First-principles data

When fluorine at a Σ = 17 (410)[001] symmetrical tilt boundary in an fcc copper bicrystal (most stable interstitial site that displaces no host atom, one solute atom per 0.79 nm²) is calculated with r2SCAN (remark: this method missed its lab check), the ΔE$_{seg}$ (bulk Cu substitutional reference, negative = exothermic segregation) is -0.84 eV.